Simulation summary

Si(100)-(2×1), with one H on each dimer atom, carrying the product of Si-H* + MoO2Cl2 → Si-MoO2Cl* + HCl (with one of its O inserted into a bond of the surface), reaction MoOCl(μ-O)* + H2 → MoHO(μ-O)* + HCl, supercell area of 1.18 nm² by rev-vdW-DF2//r2SCAN+rVV10 (remark: not checked against measurements; the precursor's own reaction is doubtful) => gaseous product desorption energy 0.72 eV